First-principles data

Ruddlesden-Popper Ba2HfO4, stress-free, space group I4/mmm, the ideal Ruddlesden-Popper cell's axes a ≤ b
functional: DFT (LDA)
remark: not checked against measurements
mean interoctahedral B–X–B bond angle: 180.0 deg

perovskite SrTiO3 with 4 Ca for Sr in 8 formula units, one quasi-random cell, (001) film at 0% biaxial strain, space group Pm, pseudocubic axes a ≤ b
functional: r²SCAN+rVV10
remark: not checked against measurements; the perovskite cell's tilts and polarity may come from its cation order; for one orientation of the dopants
mean interoctahedral B–X–B bond angle: 161.3 deg

perovskite-structured SrGeO₃, stress-free, space group Pm-3m, pseudocubic axes a ≤ b ≤ c
functional: r²SCAN+rVV10
remark: not checked against measurements; its symmetry isn't settled
mean interoctahedral B–X–B bond angle: 180.0 deg

perovskite-structured BaZrO₃, stress-free, space group I4/mcm, pseudocubic axes a ≤ b ≤ c
functional: DFT (LDA)
remark: not checked against measurements
mean interoctahedral B–X–B bond angle: 171.7 deg

perovskite-structured CdZrO₃, stress-free, space group R3c, pseudocubic axes a ≤ b ≤ c
functional: DFT-PBEsol
remark: not checked against measurements
mean interoctahedral B–X–B bond angle: 144.0 deg
maximum lattice angle deviation from 90°: 2.6 deg

Ruddlesden-Popper form of Ca₂TiO₄, stress-free, space group Pbca, the ideal Ruddlesden-Popper cell's axes a ≤ b
functional: DFT (LDA)
remark: not checked against measurements
mean interoctahedral B–X–B bond angle: 156.4 deg
maximum lattice angle deviation from 90°: 0.1 deg

perovskite-structured LaScO₃, stress-free, space group Pnma, pseudocubic axes a ≤ b ≤ c
functional: DFT (LDA)
remark: not checked against measurements
mean interoctahedral B–X–B bond angle: 148.4 deg
maximum lattice angle deviation from 90°: 1.2 deg

perovskite-structured RbTaO₃, stress-free, space group Pm-3m, pseudocubic axes a ≤ b ≤ c
functional: DFT (LDA)
remark: not checked against measurements
mean interoctahedral B–X–B bond angle: 180.0 deg